[PET-OMat-S (machine-learned potential)] orthorhombic RuB (space group Immm, orthorhombic): relative energy vs. the P-6m2 polymorph = 12.94 meV/atom
[MACE-MPA-0 (machine-learned potential)] HfS (space group P63mc): relative energy vs. the P-6m2 polymorph = 401.4 meV/atom